| Compound | System | Theory | Remark | Result |
|---|---|---|---|---|
| AlN(0001) surface with three F atoms per four surface Al atoms | surface Al atom (bonded to 3 N and F; 1.8 Å below the adsorbate-free surface's top heavy atom; one of 2 alike) beside intact adsorbed H2S, coverage 1.00 per nm² | HSE06 ΔSCF on r2SCAN+rVV10 geometries | its lab check passed, but had no case like this; the slab has an unscreened polarization field; the slab's own field lowers the top's lines by roughly 0.55 eV against the substrate's; a bond of the surface opens | aluminum 2p3/2 core-electron binding energy shift (ΔCEBE) from the same level in the substrate 0.93 eV |
| hydroxyl-terminated hexagonal La2O3(0001) with a surface OH density of 10.0 nm⁻² | Al atom (in AlClHO; bonded to O and Cl, and to 2 O of the surface) of the adsorbed product of the step O-AlMeCl* + H2O → O-AlCl(OH)* + CH4 (earlier: AlMe2Cl monomer binds at O-H and loses Me as CH4), coverage 0.83 per nm² | r2SCAN ΔSCF on r2SCAN+rVV10 geometries | not checked against measurements; one of several forms of this termination; the surface is metastable, as it has a lower form; the product may have lower forms; a little less sure, as it converged slowly | Al 2p3/2 core-electron binding energy shift (ΔCEBE) relative to Al attached to 2 C and Cl in an isolated (CH3)2AlCl molecule -2.98 eV; final-state relaxation contribution to the Al 2p3/2 BE shift with respect to the Al atom bonded to 2 C and Cl in the gas-phase dimethylaluminum chloride molecule -1.03 eV |